Relaxed structures from a DFT study of an ordered monolayer of the thiol C6H6S (R-SH → RS* + H*, R = phenyl, H* on a surface anion) on bare rutile GeO2(110)

They can include metastable forms, forms that only their symmetry keeps from distorting, and reference structures, such as a clean host or a free molecule. Many lattices were held, and may come from another functional. Learned potentials proposed many of the starting structures, and made any amorphous part.

A slab (18 C, 32 Ge, 18 H, 64 O and 3 S atoms), relaxed in rev-vdW-DF2 with the first 48 atoms held:
135
Lattice="4.6508 3.3609 0 -7.286 10.0826 0 0 0 36" pbc="T T F"
O 0.502 4.201 1
O 2.828 5.882 1
O -3.141 9.242 1
O -0.815 10.923 1
Ge -0.66 3.361 2.067
Ge 1.665 5.041 2.067
Ge -4.303 8.402 2.067
Ge -1.978 10.083 2.067
O 0.484 1.776 2.162
O 2.809 3.457 2.162
O -1.805 4.944 2.163
O 0.52 6.625 2.163
O -3.159 6.818 2.162
O -0.833 8.498 2.162
O -5.448 9.986 2.163
O -3.123 11.666 2.163
Ge 2.324 1.68 2.459
Ge 4.649 3.361 2.459
Ge -1.319 6.722 2.459
Ge 1.006 8.402 2.459
O 0.502 4.2 3.44
O 2.827 5.881 3.44
O -3.141 9.242 3.44
O -0.816 10.922 3.44
O 2.323 1.68 4.256
O 4.649 3.361 4.256
O -1.32 6.722 4.256
O 1.006 8.402 4.256
Ge 0.502 4.2 5.282
Ge 2.827 5.881 5.282
Ge -3.141 9.242 5.282
Ge -0.816 10.922 5.282
O 0.053 2.372 5.391
O 2.378 4.053 5.391
O -1.375 4.349 5.39
O 0.95 6.029 5.39
O -3.59 7.413 5.391
O -1.264 9.094 5.391
O -5.018 9.39 5.39
O -2.693 11.07 5.39
Ge 1.161 0.84 5.512
Ge 3.486 2.52 5.512
Ge -2.482 5.881 5.512
Ge -0.157 7.562 5.512
O 2.323 1.68 6.677
O 4.649 3.36 6.677
O -1.32 6.721 6.677
O 1.006 8.402 6.677
O 0.499 4.202 7.284
O 2.817 5.894 7.294
O -3.151 9.255 7.297
O -0.818 10.924 7.285
Ge -0.643 3.378 8.502
Ge 1.64 5.03 8.498
Ge -4.329 8.39 8.501
Ge -1.96 10.101 8.504
Ge 2.316 1.689 8.632
O 0.444 1.818 8.57
O 2.78 3.506 8.568
O -1.776 4.909 8.592
O 0.541 6.585 8.592
O -3.188 6.867 8.566
Ge 0.998 8.411 8.629
O -0.874 8.54 8.568
O -5.427 9.946 8.593
O -3.093 11.63 8.593
Ge 4.645 3.363 8.664
Ge -1.324 6.724 8.66
O 2.825 5.876 9.702
O -3.142 9.237 9.707
O 0.509 4.196 9.802
O -5.46 7.556 9.804
O 2.294 1.721 10.507
O 0.972 8.448 10.503
O 4.634 3.372 10.586
O -1.338 6.739 10.582
Ge 2.81 5.904 11.485
Ge -3.158 9.267 11.49
Ge 1.175 0.885 11.826
O -0.028 2.37 11.8
Ge 3.436 2.516 11.824
O -1.411 4.316 11.76
Ge -2.531 5.874 11.816
O 0.99 6.052 11.769
Ge -0.141 7.604 11.822
O -1.345 9.094 11.815
O -4.978 9.413 11.778
O -2.726 11.038 11.775
O 2.403 4.135 11.856
Ge 0.506 4.203 11.906
O -3.566 7.496 11.865
Ge -5.463 7.566 11.917
O 2.281 1.735 12.991
O 0.967 8.454 12.986
O -1.307 6.7 13.056
O -2.633 13.435 13.062
H -0.83 5.985 13.624
H -2.16 12.733 13.643
S 0.108 4.277 14.199
S -1.205 11.02 14.216
H -3.361 6.365 14.884
H 2.492 2.939 15.122
C 1.522 4.867 15.094
C -4.424 8.23 15.098
H 0.78 6.903 15.23
C -3.354 7.357 15.342
C 2.52 3.966 15.496
H -5.262 10.194 15.484
C 1.543 6.193 15.558
C -4.439 9.504 15.691
C -2.304 7.766 16.164
H -1.455 7.094 16.321
C -2.108 3.241 16.439
C 3.525 4.394 16.366
C -3.405 9.883 16.549
H 4.302 3.691 16.679
C -1.117 2.345 16.848
H -2.104 4.269 16.811
C -2.332 9.019 16.783
H -3.43 10.87 17.018
H -1.511 9.324 17.437
H -0.339 2.675 17.542
H -0.682 6.329 18.287
H -2.992 6.701 18.474
H 1.468 5.179 18.642
C -0.646 5.449 18.933
C 0.574 4.804 19.145
S -3.398 5.716 19.309
C -1.81 4.977 19.558
C 0.649 3.694 19.99
H 1.606 3.195 20.157
C -1.733 3.864 20.409
C -0.508 3.233 20.622
H 2.017 6.853 20.903
H -0.461 2.371 21.292

A slab (18 C, 32 Ge, 18 H, 64 O and 3 S atoms), relaxed in rev-vdW-DF2 with the first 48 atoms held:
135
Lattice="-10.6193 0 0 1.3176 -6.7217 0 0 0 36" pbc="T T F"
O -2.831 -5.881 1
O -0.506 -4.201 1
O -8.799 -2.521 1
O -6.474 -0.84 1
Ge -1.668 -5.041 2.067
Ge 0.657 -3.361 2.067
Ge -7.637 -1.68 2.067
Ge -5.311 0 2.067
O -0.524 -6.626 2.162
O -5.138 -5.138 2.163
O -8.818 -4.945 2.162
O -2.813 -3.458 2.163
O -6.492 -3.265 2.162
O -0.488 -1.777 2.163
O -4.167 -1.585 2.162
O -8.781 -0.097 2.163
Ge -6.978 -5.041 2.459
Ge -4.652 -3.361 2.459
Ge -2.327 -1.68 2.459
Ge -0.002 0 2.459
O -2.831 -5.882 3.44
O -0.506 -4.202 3.44
O -8.8 -2.521 3.44
O -6.474 -0.841 3.44
O -6.978 -5.041 4.256
O -4.653 -3.361 4.256
O -2.328 -1.68 4.256
O -0.002 0 4.256
Ge -2.832 -5.882 5.282
Ge -0.506 -4.202 5.282
Ge -8.8 -2.521 5.282
Ge -6.475 -0.841 5.282
O -0.955 -6.03 5.391
O -4.708 -5.734 5.39
O -9.249 -4.35 5.391
O -2.383 -4.053 5.39
O -6.923 -2.669 5.391
O -0.058 -2.373 5.39
O -4.598 -0.989 5.391
O -8.351 -0.692 5.39
Ge -8.141 -5.882 5.512
Ge -5.816 -4.201 5.512
Ge -3.49 -2.521 5.512
Ge -1.165 -0.841 5.512
O -6.978 -5.042 6.677
O -4.653 -3.361 6.677
O -2.328 -1.681 6.677
O -0.002 -0.001 6.677
O -2.834 -5.88 7.285
O -0.517 -4.188 7.295
O -8.802 -2.519 7.283
O -6.485 -0.829 7.296
Ge -3.979 -6.704 8.499
Ge -1.692 -5.054 8.501
Ge -9.945 -3.341 8.499
Ge -7.662 -1.695 8.503
O -0.553 -6.575 8.57
O -5.11 -5.173 8.592
Ge -6.986 -5.033 8.63
O -8.857 -4.904 8.567
O -2.79 -3.499 8.592
O -6.521 -3.217 8.57
O -0.459 -1.81 8.591
Ge -2.335 -1.672 8.629
O -4.207 -1.543 8.568
O -8.758 -0.138 8.592
Ge 1.313 -6.719 8.66
Ge -4.656 -3.359 8.661
O -0.501 -4.202 9.703
O -6.473 -0.845 9.705
O -2.83 -5.893 9.801
O -8.798 -2.532 9.799
O -7.011 -5.004 10.506
O -2.359 -1.642 10.504
O 1.308 -6.707 10.584
O -4.664 -3.346 10.584
Ge -0.525 -4.18 11.485
Ge -6.495 -0.822 11.488
O -0.928 -5.957 11.798
Ge -8.122 -5.842 11.822
O -4.746 -5.77 11.767
Ge -5.864 -4.208 11.824
O -2.342 -4.033 11.762
O -6.901 -2.598 11.814
Ge -3.472 -2.481 11.819
O -0.09 -2.407 11.774
Ge -1.214 -0.845 11.819
O -8.313 -0.678 11.779
Ge -2.838 -5.889 11.9
O -9.335 -4.351 11.862
Ge -8.806 -2.53 11.925
O -4.685 -0.991 11.855
O -7.017 -4.994 12.99
O -2.364 -1.631 12.986
O -4.645 -3.379 13.058
O 0.004 -0.018 13.06
H -4.126 -4.055 13.633
H -10.103 -0.692 13.639
S -2.794 -5.49 14.188
S -8.78 -2.15 14.226
H -8.247 -4.877 15.002
H -3.513 -1.467 14.991
C -3.744 -6.689 15.086
C -9.771 -3.351 15.083
H -5.45 -5.372 15.346
H -0.845 -2.016 15.326
C -9.229 -4.606 15.4
C -4.484 -1.204 15.418
C -4.993 -6.328 15.618
C -0.409 -2.983 15.593
C 0.675 -5.485 16.214
C -5.161 -2.071 16.274
C -1.101 -3.859 16.431
H 1.105 -6.461 16.461
H -4.72 -3.041 16.525
C -6.963 -0.473 16.497
C -0.564 -5.112 16.742
H -2.08 -3.569 16.825
C -6.392 -1.706 16.824
H -7.932 -0.192 16.919
H -1.117 -5.8 17.387
H -6.91 -2.386 17.501
H -0.144 -2.159 18.266
H -9.428 -4.047 18.468
H -7.372 -5.315 18.97
C -8.633 -3.576 19.049
S -10.206 -1.281 19.133
C -7.468 -4.289 19.335
C -8.772 -2.254 19.494
C -6.439 -3.701 20.075
C -7.744 -1.664 20.245
H -5.528 -4.261 20.295
C -6.588 -2.389 20.533
H -7.847 -0.635 20.601
H -5.793 -1.919 21.116

A slab (18 C, 32 Ge, 18 H, 64 O and 3 S atoms), relaxed in rev-vdW-DF2 with the first 48 atoms held:
135
Lattice="-9.6114 8.4022 0 -4.6508 -3.3609 0 0 0 36" pbc="T T F"
O -6.474 -0.84 1
O -4.149 0.84 1
O -10.117 4.201 1
O -7.792 5.882 1
Ge -5.311 0 2.067
Ge -2.986 1.681 2.067
Ge -11.28 3.361 2.067
Ge -8.954 5.041 2.067
O -4.167 -1.585 2.162
O -1.841 0.096 2.162
O -6.456 1.584 2.163
O -10.135 1.776 2.162
O -4.131 3.264 2.163
O -7.81 3.457 2.162
O -12.424 4.944 2.163
O -10.099 6.625 2.163
Ge -2.327 -1.681 2.459
Ge -0.002 0 2.459
Ge -8.296 1.68 2.459
Ge -5.97 3.361 2.459
O -6.474 -0.841 3.44
O -4.149 0.84 3.44
O -10.117 4.2 3.44
O -7.792 5.881 3.44
O -2.328 -1.681 4.256
O -0.002 0 4.256
O -8.296 1.68 4.256
O -5.971 3.361 4.256
Ge -6.475 -0.841 5.282
Ge -4.149 0.84 5.282
Ge -10.118 4.201 5.282
Ge -7.792 5.881 5.282
O -4.598 -0.989 5.391
O -2.272 0.692 5.391
O -6.026 0.988 5.39
O -10.566 2.372 5.391
O -3.701 2.668 5.39
O -8.241 4.053 5.391
O -11.995 4.349 5.39
O -9.669 6.029 5.39
Ge -3.49 -2.521 5.512
Ge -1.165 -0.841 5.512
Ge -7.133 2.52 5.512
Ge -4.808 4.201 5.512
O -2.328 -1.681 6.677
O -0.002 -0.001 6.677
O -8.296 1.68 6.677
O -5.971 3.36 6.677
O -6.471 -0.848 7.296
O -4.14 0.832 7.281
O -10.113 4.189 7.302
O -7.797 5.886 7.279
Ge -5.287 0.013 8.493
Ge -3.005 1.665 8.505
Ge -11.307 3.339 8.507
Ge -8.932 5.055 8.504
O -4.191 -1.547 8.596
O -1.872 0.133 8.6
O -6.419 1.542 8.568
Ge -8.294 1.679 8.615
O -10.171 1.81 8.589
O -4.103 3.216 8.576
O -7.834 3.5 8.58
O -12.388 4.906 8.576
O -10.077 6.578 8.575
Ge -9.607 8.392 8.635
Ge -2.327 -1.682 8.662
Ge -5.97 3.356 8.668
O -6.464 -0.831 9.704
O -10.126 4.208 9.714
O -4.153 0.833 9.792
O -7.809 5.888 9.797
O -8.287 1.682 10.488
O -9.581 8.355 10.518
O -5.97 3.337 10.586
O -11.927 6.701 10.6
Ge -6.464 -0.84 11.491
Ge -10.121 4.176 11.493
O -2.231 0.731 11.736
O -3.648 2.673 11.698
O -4.643 -0.998 11.798
Ge -9.411 0.855 11.796
O -6.027 0.935 11.846
O -10.56 2.401 11.768
Ge -7.172 2.478 11.823
O -8.297 4.037 11.791
Ge -13.13 5.844 11.829
Ge -10.736 7.572 11.832
Ge -4.142 0.851 11.878
O -11.93 4.346 11.856
O -9.708 5.947 11.892
Ge -7.815 5.87 11.98
O -8.299 1.655 12.987
O -5.948 3.337 13.031
O -9.588 8.361 13.006
O -2.348 -1.659 13.077
H -2.825 -1 13.687
H -6.388 4.029 13.651
S -3.618 0.909 14.147
S -7.334 5.744 14.257
H -8.806 3.111 14.456
H -13.497 5.336 14.966
H -5.676 -0.881 15.222
C -4.989 1.168 15.237
C -9.015 3.749 15.319
C -8.531 5.061 15.391
H -4.507 3.264 15.455
C -5.792 0.108 15.67
H -1.382 0.092 15.798
C -5.137 2.443 15.809
S -12.808 5.874 16.01
H -10.084 2.195 16.344
C -9.724 3.225 16.401
C -8.759 5.826 16.547
H -8.344 6.831 16.607
C -6.707 0.312 16.704
C -1.147 0.325 16.84
C -6.062 2.639 16.832
H -7.304 -0.527 17.066
C -4.491 -2.676 17.202
C -6.838 1.571 17.291
H -6.178 3.629 17.284
H -3.172 0.025 17.499
C -9.958 3.982 17.548
C -9.472 5.289 17.618
C -2.153 0.28 17.803
H -7.549 1.725 18.105
H -10.518 3.554 18.384
H -9.646 5.905 18.506
C -4.196 -2.42 18.55
H -3.174 -2.17 18.846
C -1.868 0.564 19.142
C -5.208 -2.478 19.509
H -2.661 0.534 19.892
H -4.967 -2.271 20.555

A slab (12 C, 24 Ge, 12 H, 48 O and 2 S atoms), relaxed in rev-vdW-DF2 with the first 36 atoms held:
98
Lattice="-8.2938 1.6804 0 1.3176 -6.7217 0 0 0 36" pbc="T T F"
O -0.506 -4.201 1
O -6.474 -0.84 1
O -4.149 0.84 1
Ge -1.668 -5.041 2.067
Ge 0.657 -3.361 2.067
Ge -5.311 0 2.067
O -5.138 -5.138 2.163
O -2.813 -3.458 2.163
O -6.492 -3.265 2.162
O -0.488 -1.777 2.163
O -4.167 -1.585 2.162
O -1.841 0.096 2.162
Ge -4.652 -3.361 2.459
Ge -2.327 -1.681 2.459
Ge -0.002 0 2.459
O -0.506 -4.202 3.44
O -6.474 -0.841 3.44
O -4.149 0.84 3.44
O -4.653 -3.361 4.256
O -2.328 -1.681 4.256
O -0.002 0 4.256
Ge -0.506 -4.202 5.282
Ge -6.475 -0.841 5.282
Ge -4.149 0.84 5.282
O -0.955 -6.03 5.391
O -2.383 -4.053 5.39
O -6.923 -2.669 5.391
O -0.058 -2.373 5.39
O -4.598 -0.989 5.391
O -6.026 0.988 5.39
Ge -5.816 -4.201 5.512
Ge -3.49 -2.521 5.512
Ge -1.165 -0.841 5.512
O -4.653 -3.361 6.677
O -2.328 -1.681 6.677
O -0.002 -0.001 6.677
O -0.474 -4.195 7.315
O -6.489 -0.865 7.304
O -4.145 0.828 7.274
Ge -1.643 -5.032 8.472
O -2.781 -3.51 8.541
Ge -5.336 -0.025 8.477
O -5.108 -5.179 8.575
Ge -4.645 -3.363 8.632
O -6.515 -3.231 8.622
O -0.452 -1.819 8.566
Ge -7.631 -1.679 8.603
Ge -2.32 -1.694 8.622
O -4.193 -1.549 8.579
Ge 0 -0.008 8.642
O -1.868 0.134 8.585
O -2.84 -5.869 9.677
O -0.535 -4.205 9.82
O -6.459 -0.82 9.807
O -4.596 -3.373 10.547
O -2.292 -1.755 10.493
O 0.001 -0.039 10.547
Ge -4.141 0.815 11.463
O -1.002 -6.085 11.703
Ge -5.802 -4.203 11.723
O -6.891 -2.676 11.719
O -4.563 -0.959 11.705
Ge -0.511 -4.237 11.813
Ge -3.427 -2.524 11.814
O -0.015 -2.393 11.788
Ge -1.19 -0.91 11.8
O -5.972 1.009 11.765
O -2.412 -4.152 11.851
Ge -6.459 -0.834 11.863
O -4.655 -3.368 13.035
O -2.305 -1.723 12.987
O -8.277 1.667 13.006
H 0.817 -6.025 13.567
H -5.091 -2.658 13.637
S -0.152 -4.408 14.107
S -5.714 -0.789 14.181
C -1.529 -4.868 15.116
H -2.397 -2.891 15.087
H -7.499 1.292 15.181
H -2.19 -0.2 15.33
C -2.426 -3.88 15.551
C -6.78 -0.693 15.596
C -2.864 0.577 15.698
C -7.517 0.46 15.885
H -6.179 -2.648 16.302
C -6.756 -1.746 16.526
C -3.31 -4.168 16.589
C -3.737 0.311 16.753
H -4.002 -3.396 16.937
C 0.044 -1.136 17.07
C -3.295 -5.422 17.208
H -3.74 -0.68 17.215
H -0.539 -0.235 17.278
C -7.477 -1.651 17.715
H -3.981 -5.638 18.03
C 0.058 -2.189 17.987
H -7.457 -2.479 18.427
H -0.52 -2.122 18.911

A slab (12 C, 24 Ge, 12 H, 48 O and 2 S atoms), relaxed in rev-vdW-DF2 with the first 36 atoms held:
98
Lattice="6.9763 5.0413 0 -3.643 5.0413 0 0 0 36" pbc="T T F"
O 0.502 4.201 1
O 2.828 5.882 1
O 5.153 7.562 1
Ge -0.66 3.361 2.067
Ge 1.665 5.041 2.067
Ge 3.99 6.722 2.067
O 0.484 1.776 2.162
O 2.809 3.457 2.162
O -1.805 4.944 2.163
O 5.135 5.137 2.162
O 0.52 6.625 2.163
O 2.846 8.305 2.163
Ge 2.324 1.68 2.459
Ge 4.649 3.361 2.459
Ge 6.975 5.041 2.459
O 0.502 4.2 3.44
O 2.827 5.881 3.44
O 5.153 7.561 3.44
O 2.323 1.68 4.256
O 4.649 3.361 4.256
O 6.974 5.041 4.256
Ge 0.502 4.2 5.282
Ge 2.827 5.881 5.282
Ge 5.152 7.561 5.282
O 0.053 2.372 5.391
O 2.378 4.053 5.391
O -1.375 4.349 5.39
O 4.704 5.733 5.391
O 0.95 6.029 5.39
O 3.276 7.71 5.39
Ge 1.161 0.84 5.512
Ge 3.486 2.52 5.512
Ge 5.811 4.201 5.512
O 2.323 1.68 6.677
O 4.649 3.36 6.677
O 6.974 5.041 6.677
O -1.788 2.524 7.314
O 0.487 4.168 7.305
O 2.835 5.867 7.274
Ge 1.639 5.014 8.478
O 0.549 6.572 8.537
Ge 4.018 6.731 8.473
O 2.887 8.259 8.538
O 0.462 1.803 8.632
Ge -0.653 3.356 8.602
O 2.78 3.49 8.585
O -1.774 4.9 8.59
O 5.113 5.175 8.585
Ge -1.31 6.713 8.644
Ge 1.013 8.39 8.61
Ge 3.337 10.068 8.642
O 2.816 5.899 9.674
O 0.508 4.217 9.81
O 5.129 7.561 9.821
O 1.053 8.34 10.474
O -1.258 6.687 10.556
O 3.348 10.005 10.559
Ge 2.836 5.854 11.462
O 0.084 2.35 11.722
O 2.419 4.069 11.675
O 4.659 5.681 11.675
Ge -2.458 5.853 11.739
O -1.349 4.329 11.844
O 1.016 6.012 11.764
Ge 5.151 7.511 11.816
Ge -0.08 7.57 11.798
O 3.266 7.622 11.843
Ge 2.133 9.175 11.804
Ge 0.526 4.189 11.861
O 4.637 3.368 12.984
O -1.294 6.713 13.024
O 3.349 10.047 13.02
H 1.922 2.414 13.612
H 6.477 5.716 13.592
S -1.479 2.248 14.126
S 1.289 4.23 14.171
H 2.783 8.326 14.596
H -1.173 5.645 15.023
C 4.146 6.736 15.126
C 2.969 7.483 15.257
C 0.241 4.125 15.599
C -0.879 4.941 15.801
H 5.299 5.063 15.878
C 4.382 5.647 15.981
C 2.037 7.143 16.235
H 1.103 7.709 16.302
H 1.511 2.593 16.439
C 0.625 3.214 16.593
C -1.634 4.804 16.966
C 3.462 5.344 16.985
H -2.535 5.408 17.097
C 2.29 6.092 17.119
H 3.66 4.509 17.663
C -0.119 3.104 17.768
H 1.562 5.837 17.892
C -1.26 3.888 17.954
H 0.187 2.389 18.536
H -1.861 3.779 18.859

A slab (12 C, 24 Ge, 12 H, 48 O and 2 S atoms), relaxed in rev-vdW-DF2 with the first 36 atoms held:
98
Lattice="-8.2938 1.6804 0 1.3176 -6.7217 0 0 0 36" pbc="T T F"
O -0.506 -4.201 1
O -6.474 -0.84 1
O -4.149 0.84 1
Ge -1.668 -5.041 2.067
Ge 0.657 -3.361 2.067
Ge -5.311 0 2.067
O -5.138 -5.138 2.163
O -2.813 -3.458 2.163
O -6.492 -3.265 2.162
O -0.488 -1.777 2.163
O -4.167 -1.585 2.162
O -1.841 0.096 2.162
Ge -4.652 -3.361 2.459
Ge -2.327 -1.681 2.459
Ge -0.002 0 2.459
O -0.506 -4.202 3.44
O -6.474 -0.841 3.44
O -4.149 0.84 3.44
O -4.653 -3.361 4.256
O -2.328 -1.681 4.256
O -0.002 0 4.256
Ge -0.506 -4.202 5.282
Ge -6.475 -0.841 5.282
Ge -4.149 0.84 5.282
O -0.955 -6.03 5.391
O -2.383 -4.053 5.39
O -6.923 -2.669 5.391
O -0.058 -2.373 5.39
O -4.598 -0.989 5.391
O -6.026 0.988 5.39
Ge -5.816 -4.201 5.512
Ge -3.49 -2.521 5.512
Ge -1.165 -0.841 5.512
O -4.653 -3.361 6.677
O -2.328 -1.681 6.677
O -0.002 -0.001 6.677
O -0.484 -4.182 7.285
O -6.483 -0.842 7.3
O -4.168 0.829 7.277
Ge -1.667 -5.036 8.415
Ge -7.616 -1.663 8.541
Ge -5.339 -0.022 8.513
O -5.112 -5.181 8.596
O -2.78 -3.505 8.555
O -6.527 -3.225 8.593
O -0.456 -1.815 8.596
Ge -2.332 -1.681 8.644
O -4.2 -1.539 8.558
O -1.873 0.145 8.573
Ge -4.653 -3.356 8.658
Ge -0.002 0 8.668
O -2.817 -5.867 9.699
O -0.529 -4.22 9.727
O -6.463 -0.844 9.817
O -4.634 -3.34 10.537
O -2.355 -1.688 10.517
O 1.308 -6.712 10.587
Ge -2.831 -5.874 11.494
Ge -0.513 -4.206 11.551
O -0.075 -2.416 11.713
O -0.98 -6.002 11.817
Ge -5.772 -4.162 11.83
O -2.362 -4.107 11.845
O -6.982 -2.684 11.802
O -4.58 -0.912 11.794
Ge -1.211 -0.877 11.804
O -5.97 1.006 11.808
Ge -3.5 -2.498 11.914
Ge -6.475 -0.849 11.908
O -4.682 -3.322 13.025
O -2.308 -1.675 13.009
O -0.008 -0.016 13.044
H -7.853 1.001 13.666
H -1.071 -3.114 13.91
S -6.536 -0.613 14.215
C -0.513 -3.902 14.424
H -2.243 -5.18 14.621
C -7.464 -2.021 14.785
C -1.194 -5.028 14.897
H -3.667 -2.98 15.13
C -6.837 -2.917 15.658
C -0.573 -5.92 15.768
H -4.587 -5.058 15.829
H -5.8 -2.744 15.953
C 0.747 -5.693 16.159
H -2.444 -0.051 16.161
S -3.155 -2.525 16.302
C -4.061 -5.111 16.786
H 1.24 -6.378 16.854
C -3.307 -4.017 17.231
H -6.025 -0.404 17.19
C -5.447 0.449 17.555
C -2.628 -4.098 18.456
H -2.023 -3.255 18.799
C -4.771 0.366 18.774
C -2.707 -5.262 19.22
H -4.823 -0.547 19.37
H -2.169 -5.316 20.169

A slab (6 C, 16 Ge, 6 H, 32 O and 1 S atoms), relaxed in rev-vdW-DF2 with the first 24 atoms held:
61
Lattice="-5.9684 3.3609 0 -4.6508 -3.3609 0 0 0 36" pbc="T T F"
O -6.474 -0.84 1
O -4.149 0.84 1
Ge -5.311 0 2.067
Ge -2.986 1.681 2.067
O -4.167 -1.585 2.162
O -8.781 -0.097 2.163
O -1.841 0.096 2.162
O -6.456 1.584 2.163
Ge -2.327 -1.681 2.459
Ge -0.002 0 2.459
O -6.474 -0.841 3.44
O -4.149 0.84 3.44
O -2.328 -1.681 4.256
O -0.002 0 4.256
Ge -6.475 -0.841 5.282
Ge -4.149 0.84 5.282
O -4.598 -0.989 5.391
O -8.351 -0.693 5.39
O -2.272 0.692 5.391
O -6.026 0.988 5.39
Ge -3.49 -2.521 5.512
Ge -1.165 -0.841 5.512
O -2.328 -1.681 6.677
O -0.002 -0.001 6.677
O -6.465 -0.855 7.293
O -4.148 0.836 7.284
Ge -5.288 0.009 8.501
Ge -3.003 1.659 8.498
O -4.191 -1.546 8.593
O -8.743 -0.141 8.566
O -1.871 0.128 8.593
O -6.428 1.531 8.568
Ge -5.963 3.349 8.631
Ge -8.293 1.674 8.662
O -6.479 -0.841 9.702
O -4.151 0.847 9.801
O -5.936 3.314 10.503
O -8.287 1.659 10.582
Ge -6.455 -0.867 11.485
O -4.638 -1.014 11.767
O -2.235 0.721 11.769
Ge -9.477 0.792 11.82
O -6.052 0.908 11.805
Ge -7.085 2.518 11.822
O -8.263 -0.697 11.857
Ge -4.143 0.841 11.906
O -5.932 3.303 12.986
O -2.337 -1.67 13.058
H -2.856 -0.995 13.632
S -4.184 0.449 14.202
H -9.396 -0.21 15.033
C -3.21 1.637 15.093
H -1.509 0.308 15.315
C -8.42 -0.485 15.441
C -6.606 -2.097 15.603
C -7.724 0.371 16.295
C -5.932 -1.241 16.475
H -8.157 1.341 16.557
C -6.487 -0.007 16.821
H -4.958 -1.537 16.874
H -5.948 0.665 17.493

A slab (6 C, 16 Ge, 6 H, 32 O and 1 S atoms), relaxed in rev-vdW-DF2 with the first 24 atoms held:
61
Lattice="4.6508 3.3609 0 -3.643 5.0413 0 0 0 36" pbc="T T F"
O 0.502 4.201 1
O 2.828 5.882 1
Ge -0.661 3.361 2.067
Ge 1.665 5.041 2.067
O 0.484 1.776 2.162
O 2.809 3.457 2.162
O -1.805 4.944 2.163
O 0.52 6.625 2.163
Ge 2.324 1.68 2.459
Ge 4.649 3.361 2.459
O 0.502 4.2 3.44
O 2.827 5.881 3.44
O 2.323 1.68 4.256
O 4.649 3.361 4.256
Ge 0.501 4.2 5.282
Ge 2.827 5.881 5.282
O 0.053 2.372 5.391
O 2.378 4.053 5.391
O -1.375 4.349 5.39
O 0.95 6.029 5.39
Ge 1.161 0.84 5.512
Ge 3.486 2.52 5.512
O 2.323 1.68 6.677
O 4.649 3.36 6.677
O 0.493 4.211 7.298
O 2.818 5.894 7.279
Ge -0.688 3.349 8.502
Ge 1.683 5.062 8.499
Ge 2.316 1.69 8.621
O 0.442 1.819 8.564
O 2.781 3.509 8.561
O -1.784 4.906 8.602
O 0.549 6.592 8.6
Ge 4.642 3.369 8.673
O 0.515 4.186 9.708
O 2.828 5.874 9.795
O 2.286 1.735 10.495
O 4.616 3.402 10.597
Ge 0.488 4.213 11.493
O -1.34 4.375 11.733
O 0.912 5.999 11.74
Ge 1.185 0.9 11.823
O 0.047 2.44 11.826
Ge 3.43 2.507 11.821
O 2.312 4.078 11.864
Ge 2.8 5.904 11.895
O -1.313 6.713 12.998
O -0.014 0.024 13.053
H -3.116 4.403 13.636
S -1.837 2.962 14.203
H 2.659 3.41 14.592
C 1.692 5.277 15.102
C 1.889 3.892 15.19
H 0.538 6.968 15.818
C 0.694 5.888 15.879
C 1.086 3.127 16.036
H 1.223 2.043 16.06
C -0.078 5.118 16.75
C 0.113 3.737 16.83
H -0.839 5.604 17.366
H -0.51 3.135 17.496

A slab (6 C, 16 Ge, 6 H, 32 O and 1 S atoms), relaxed in rev-vdW-DF2 with the first 24 atoms held:
61
Lattice="4.6508 3.3609 0 -3.643 5.0413 0 0 0 36" pbc="T T F"
O 0.502 4.201 1
O 2.828 5.882 1
Ge -0.661 3.361 2.067
Ge 1.665 5.041 2.067
O 0.484 1.776 2.162
O 2.809 3.457 2.162
O -1.805 4.944 2.163
O 0.52 6.625 2.163
Ge 2.324 1.68 2.459
Ge 4.649 3.361 2.459
O 0.502 4.2 3.44
O 2.827 5.881 3.44
O 2.323 1.68 4.256
O 4.649 3.361 4.256
Ge 0.501 4.2 5.282
Ge 2.827 5.881 5.282
O 0.053 2.372 5.391
O 2.378 4.053 5.391
O -1.375 4.349 5.39
O 0.95 6.029 5.39
Ge 1.161 0.84 5.512
Ge 3.486 2.52 5.512
O 2.323 1.68 6.677
O 4.649 3.36 6.677
O 0.496 4.207 7.296
O 2.822 5.89 7.281
Ge -0.684 3.347 8.501
Ge 1.683 5.059 8.496
Ge 2.319 1.687 8.623
O 0.445 1.816 8.569
O 2.783 3.506 8.566
O -1.782 4.903 8.596
O 0.552 6.59 8.591
Ge 4.645 3.365 8.676
O 0.514 4.189 9.705
O 2.827 5.874 9.795
O 2.301 1.719 10.496
O 4.626 3.388 10.598
Ge 0.496 4.205 11.492
O -1.33 4.367 11.742
O 0.917 5.989 11.748
Ge 1.194 0.891 11.823
O 0.058 2.427 11.792
Ge 3.434 2.5 11.829
O 2.32 4.067 11.85
Ge 2.811 5.891 11.873
O -1.318 6.717 13.004
O -0.002 0.01 13.053
H -3.117 4.377 13.63
S -1.8 2.928 14.175
H 0.047 6.216 15.012
C 1.91 5.104 15.105
H 3.609 3.803 15.381
C 0.58 5.375 15.461
C 2.569 3.993 15.654
C -0.07 4.55 16.38
C 1.904 3.167 16.558
H -1.106 4.765 16.656
C 0.587 3.448 16.931
H 2.425 2.307 16.987
H 0.07 2.806 17.648
